DFT results

[HSE06] monoclinic hafnium oxide (No. 14), N–H complex (N_{O}–H_{i}) (remark: the host may rearrange around N_O–H_i(+6); N_O–H_i(+6) may not be converged; N_O(+5) may not be converged): E_b (N_{O}^5+ + H_{i}^1+ -> (N_{O}–H_{i})^6+, energy released on pairing) = -0.85 eV